With r²SCAN, we obtain for Nb7Mo [I4/mmm] a volume per atom of 18 A^3/atom.

With HSE, we obtain for KAcCl₄ [#166] a volume per atom of 32 A^3/atom.